DFT results

Formula; Symmetry; Functional; Remark; Result
Ti3PtSi4; Pm; PET-OMat-S (machine-learned potential); -; volume 15.0 Å³ per atom
CaZnCl4; P2/m; PBE+D3(BJ); doubtful; hole mass (harmonic mean over directions) 1.953 m_e